Calculated properties

MgLi₂SiTe₄ [I4̄2m], uniaxial ε_[100] = +2%, ε⊥ = 0
functional: PBEsol
strain-induced change in total energy: 1.516 meV atom⁻¹
uniaxial tensile stress (negative in compression): 0.817 GPa